Simulation summary

Task: estimate the PBEsol+U result for a substitutional iron impurity at the silver site (Fe_Ag) (6-fold site) in Ag₄TeO₄S [P2₁3] (1/16 substitution) (remark: doubtful: the moment doesn't fit the electron count, so bands are partly filled on this k-mesh).
Answer: net spin moment of the cell 3.25 μB and largest spin moment on one atom 3.402 μB

Task: estimate the DFT-PBEsol result for a substitutional oxygen impurity at the fluorine site (O_F) (site 2 of 2) in Ag₂MnF₆ [C2/m] (with 5.56% oxygen).
Answer: lattice constant a 5.459 Å, lattice constant b 9.214 Å, lattice constant c 4.758 Å, mean distance from the doped site to its nearest neighbour 1.707 Å and change in volume per atom -2.071 %

Q: What does DFT-PBEsol give for ZrTaCoSi2 [I-4m2]?
A: The elastic constant C13 is 129.4 GPa, the elastic constant C33 is 290.4 GPa, the elastic constant C44 is 41.04 GPa, the largest spin moment on one atom is 1.053 μB, the Poisson's ratio (Hill average) is 0.359 and the longitudinal speed of sound in a polycrystal is 5.436 km/s.

Task: estimate the hybrid DFT (HSE06) result for the (100) surface of SrPdSb [I41md] (4.5 Å film) (remark: doubtful: it includes the strain energy of another functional's geometry).
Answer: surface energy 0.79 J/m²

Task: estimate the DFT (r2SCAN) result for a substitutional iodine impurity at the selenium site (I_Se) (5-fold site) in BaSe₃ [Cmcm] (1/24 substitution).
Answer: lattice constant a 8.304 Å, lattice constant b 10.94 Å, lattice constant c 6.033 Å, mean distance from the doped site to its nearest neighbour 3.479 Å and change in volume per atom -0.123 %

Task: estimate the DFT (r2SCAN) result for a thin film exposing the (112̄0) face of BaSrPtSi (slab thickness of about 11 Å, surface indexed in the ordered cell).
Answer: work function 2.56 eV

Task: estimate the r2SCAN+rVV10 result for the (110) surface of TiAg2Al [P4/mmm] (6.3 Å film) (remark: doubtful: it includes the strain energy of another functional's geometry).
Answer: surface energy 1.52 J/m²

Q: What does r2SCAN+rVV10 give for TiNb₂Mo₂Co [I4/mmm]?
A: The density of states within about 0.4 eV of the Fermi level is 0.807 states/eV per atom and the energy of mixing from Ti3Mo2Co and Nb3Mo2Co in the P4/mmm structure is -30.30 meV/atom.